{"compound": "Bi6TcO12", "space_group": "P-1", "method": "DFT (r2SCAN)", "minimum technetium–oxygen bond distance d_min [Å]": 1.82, "minimum bismuth–oxygen bond distance d_min [Å]": 2.13}
{"compound": "CaMoO8Pa2", "space_group": "Cmmm, no. 65", "method": "DFT (r2SCAN)", "magnetic moment on the protactinium atom [μ_B]": 0.06, "magnetic moment on the molybdenum atom [μ_B]": 1.05}
{"compound": "Cu3S3TaTe", "space_group": "R3m, no. 160", "method": "DFT (r2SCAN)", "m*_DOS (electrons) [m0]": 2.9, "NC (300 K) [cm⁻³]": 1.3e+20, "energy separation to the next conduction band [eV]": 0.40, "effective mass of holes [m0]": 0.80, "mdh* [m0]": 1.2, "Nv at 300 K [cm⁻³]": 3.2e+19}
{"compound": "CaCoF6Ni", "space_group": "P42nm, no. 102", "method": "r2SCAN+U", "magnitude of the Ni quadrupole coupling constant [MHz]": 4.20, "position of the highest-frequency peak in the nickel NQR spectrum [MHz]": 2.12, "electric field gradient Vzz at Co [×10²¹ V/m²]": -9.63, "ηQ(Co)": 0.17, "magnitude of the Co quadrupole coupling constant [MHz]": 97.8, "position of the highest-frequency peak in the cobalt NQR spectrum [MHz]": 20.9}
{"compound": "CdClF", "space_group": "R-3m", "method": "r2SCAN+rVV10", "mh* (ab plane) [m0]": 2.2, "hole effective mass along the c axis [m0]": 19}
{"compound": "Ag2O7V2", "space_group": "C2/m, no. 12", "method": "DFT (r2SCAN)", "C46 [GPa]": 20.0}
{"compound": "Na3Dy2BiTe6", "space_group": "C2/m", "method": "r2SCAN+rVV10", "E_f [eV atom⁻¹]": -1.25}
{"compound": "AlGe", "space_group": "Cm, no. 8", "method": "DFT (r2SCAN)", "CIE 1976 lightness": 79, "a* value": 0.00, "CIE 1976 b* coordinate": -1, "CIELAB chroma C*": 1}
{"compound": "CuNaPuS3", "space_group": "Cmcm, no. 63", "method": "DFT (r2SCAN)", "absolute value of the spin moment μS at the Pu site (SOC included) [μ_B]": 3.90, "total spin magnetization with SOC [μB per formula unit]": 3.86}
{"compound": "mozartite CaHMnO5Si", "method": "r2SCAN+U shifted to the HSE06 gap", "a-axis refractive index at 589 nm": 1.93, "refractive index along the b axis at 589 nm": 1.84, "refractive index at 589 nm for light polarized along c": 1.86, "experiment": "refractive index 1.92 (mozartite, at 589 nm, greatest principal value)"}
{"compound": "Hf2ZrZn", "space_group": "P2/m", "method": "DFT (r2SCAN)", "DOS at the Fermi level [per eV per atom]": 0.57}
{"compound": "HfP6Y5", "space_group": "C2/m, no. 12", "method": "DFT (r2SCAN)", "calculated VBM–CBM gap [eV]": 0.00}